DFT results

* ordered Hf2.5Ti0.5ZrO (I4/mmm, #139): TM (remark: doubtful: it includes the strain energy of another functional's geometry) alloy formation enthalpy from the Pm-3m parent compounds Hf3ZrO and Ti3ZrO 8.527 meV per atom